Computed values

Formula; Space group; Case; Method; p-type Seebeck coefficient S (CRTA, p = 10²⁰ cm⁻³, T = 600 K) [uV/K]; Transport effective mass of holes for p = 10²⁰ cm⁻³ at 600 K [mₑ]; Fermi surface complexity factor at 600 K for a hole concentration of 10²⁰ cm⁻³; p-type power factor maximised over carrier concentration at 600 K for a 10 fs scattering time [μW/(cm K²)]; Best-axis power factor S²σ at optimal hole doping at 600 K for a relaxation time of 10 fs [μW/(cm K²)]; Best-to-worst-axis S²σ ratio at 600 K, at the hole concentration that maximizes the best-axis S²σ
Tl3InTe4; I-42m; temperature: 600, bands: hse06, doping: 20; Boltzmann transport at a constant relaxation time (r2SCAN's bands fitted to HSE06's, with spin-orbit coupling); 112; 0.48; 0.9; 7.6; 9.1; 2.0